Crystal; Space group; Theory; Reflectance (450 nm) [%]; Reflectance (550 nm) [%]; Reflectance (633 nm) [%]; Reflectance (650 nm) [%]
cubic Cu4ScY; F-43m; r²SCAN; 53; 51; 51; 52
orthorhombic Rh2S2Sc7; Imm2; r²SCAN; 34; 40; 49; 50
tetragonal Al2NbNi8Rh; P4/mmm; r²SCAN; 59; 64; 67; 67
tetragonal CoGa8Tb2; P4/mmm; r²SCAN; 61; 62; 64; 64